Q: What does rigid-ion Morse (force field) give for Zr2SnSiO8 (I-4m2) (+1% biaxial strain in the (001) plane)?
A: The mean atomic volume is 12.4 Å3/atom.